Compound  Symmetry  Method  Effective density of states at the valence band edge at 300 K [cm^-3]  ΔE to next VB (same spin) [eV]  Splitting between the highest spin-up and highest spin-down valence states [eV]
trigonal KRuIrO₆ (potassium ruthenium iridium oxide)  P312  DFT-r2SCAN  5.4e+19  0.50  0.04
monoclinic K₂Cu(SO₄)₂·6H₂O  P2₁/c  DFT-r2SCAN  1.1e+21  0.00  0.65